Calculated properties

When one Cl atom on isolated single-layer h-BN with a tetravacancy of one N and its three neighbours, functionalized with 6 H atoms, one on each rim atom (at the landing position) is calculated with r²SCAN+rVV10, the distance from the sheet's mid-plane is 2.30 Å, the Bader charge of Cl is -0.41 e, the magnetic moment in the PAW sphere of Cl is 0.40 μB, the shortest distance from the guest Cl to the sheet's H is 2.20 Å, the shortest distance from the guest Cl to the sheet's N is 2.63 Å and the shortest distance from the guest Cl to the sheet's B is 2.84 Å.
We ran r²SCAN on r²SCAN+rVV10 geometries on the reaction Si-O + NH3 → Si-NH2 + H-O of one molecule with one Si-O bond in amorphous TiSi₂O₆ network (breaking one 1.61 Å bond picked to give a low-energy product, where the target Si has 4 bonds to O and the outgoing O has 1 to Si and 1 to Ti, meeting at 159°) (remark: the same calculation in r2SCAN+rVV10 missed its lab check on reaction energies; a learned potential made the glass; other bonds change too; the search is unsure in glasses with a metal; includes a lasting rearrangement of the glass) and found that its reaction energy (from the free gas and the empty glass, negative if favourable) is -0.53 eV.
When gaseous Ta(OEt)3 (name: triethoxotantalum) is calculated with G0W0@ωB97X-D3(BJ)//ωB97X-D3(BJ) (remark: not checked against measurements), the binding energy of occupied level 1 (counted from the highest, with levels of like energy grouped) is 5.5 eV, the binding energy of occupied level 2 (counted from the highest, with levels of like energy grouped) is 10.5 eV, the binding energy of occupied level 3 (counted from the highest, with levels of like energy grouped) is 10.6 eV, the binding energy of occupied level 4 (counted from the highest, with levels of like energy grouped) is 11.1 eV, the binding energy of occupied level 5 (counted from the highest, with levels of like energy grouped) is 11.2 eV and the binding energy of occupied level 6 (counted from the highest, with levels of like energy grouped) is 13.5 eV.
When an H atom (neighbours Ga at 1.54 Å (which has 3 O); nearest O at 2.73 and 2.85 Å) at interstitial H (charge -1; as H on metal; nearest metals Ga at 1.5 Å, Ga at 2.6 Å, Ga at 2.8 Å, Ga at 3.4 Å and Zn at 3.4 Å) in amorphous indium gallium zinc oxide with an atomic ratio of In:Ga:Zn = 1:2:1 is calculated with LAK on r²SCAN geometries (remark: such values missed their lab check, which had only other elements; a learned potential made the glass; usually not the lowest form at this charge; includes a lasting rearrangement of the glass), the quadrupole coupling C_Q of ²H is 0.086 MHz and the field-gradient asymmetry η is 0.03.